Relaxed structures from a DFT study of the aqueous cleavage of the Si-N bond of Si(NHSiH3)3-NH2 (a cluster model of silicon nitride) by H2PO4⁻; 3 further explicit waters

They can include metastable forms and fragments. Learned potentials proposed many of the starting structures.

A reactant or product on its own (14 H, 3 N, 4 O, 1 P and 4 Si atoms, singlet), relaxed in B3LYP-D4 in a continuum of water:
26
pbc="F F F"
O -0.302 -3.729 0.76
P -0.956 -2.459 0.411
O -2.232 -2.269 1.331
O -1.44 -2.378 -1.087
O -0.076 -1.181 0.629
Si 0.538 0.097 -0.287
N 0.136 1.425 0.691
Si -0.902 1.47 2.084
N 2.198 -0.096 -0.571
Si 3.479 -0.045 0.601
N -0.329 0.066 -1.785
Si -1.572 1.24 -2.184
H -2.738 -1.448 1.188
H -1.179 -1.515 -1.53
H 0.591 2.308 0.455
H -2.182 0.777 1.798
H -1.164 2.895 2.397
H -0.288 0.821 3.27
H 2.471 -0.311 -1.532
H 4.324 -1.261 0.509
H 2.847 0.028 1.939
H 4.357 1.139 0.411
H 0.221 -0.235 -2.596
H -2.611 1.189 -1.131
H -2.146 0.849 -3.492
H -1.044 2.624 -2.278
